Q: What does HSE06-D3(BJ)//r²SCAN+rVV10 give for the reaction Co(NMe2)2* → Co vacancy + Co(NMe2)2(g) at a top Co atom (originally bonded to 5 Cl) on CoCl2 surface with (10-14) orientation (1.49 nm² cell) (remark: not checked against measurements)?
A: The E_des(etch product) is 3.67 eV.

Q: What does dielectric-dependent range-separated hybrid r²SCAN give for Al on Se's site in free-standing monolayer InSe?
A: The stable charge state at midgap Fermi level is 0.00 e, the highest thermodynamically stable charge state is 1 e and the lower limit of the stable charge-state range is -1 e.